First-principles data

According to DFT-PBEsol, one Mo adatom at the triangular-microfaceted B step of the Rh(111) surface (remark: the adatom is metastable, as it's lower once it enters or rearranges the surface) has a nearest-neighbour distance to Rh at the foot of the step of 2.43 Å, a Bader partial charge at the base of the step of 0.76 e and an absolute Hirshfeld spin moment at the foot of the step of 0.00 Bohr magnetons.